At the HISS+SOC level, Fe2P-type Pt2Ge (P-62m) shows a near-Fermi-level density of states (DOS, window half-width ≈ 0.4 eV) of 0.164 states/eV per atom.